Compound & Space group & Theory & Result \\
\hline
GaLiTeS & Cc, #9 & DFT-r2SCAN & shortest Ga–S bond length 2.31 Å; shortest Li–S bond length 2.45 Å; shortest Ga–Te bond length 2.60 Å \\
Ta2NbB4 & Immm & DFT-r2SCAN & smallest boron–boron separation d$_{min}$ 1.81 Å; shortest Ta–B bond length 2.36 Å; shortest Nb–B bond length 2.45 Å \\
In$_{5}$PdHf & P4/mmm, #123 & DFT-r2SCAN & shortest Pd–In bond length 2.78 Å; smallest indium–indium separation d$_{min}$ 3.03 Å; shortest Hf–In bond length 3.10 Å \\
ordered Rb$_{0.5}$K$_{0.5}$Cl & R-3m, #166 & r²SCAN+rVV10 & shortest K–Cl bond length 3.14 Å; shortest Rb–Cl bond length 3.25 Å \\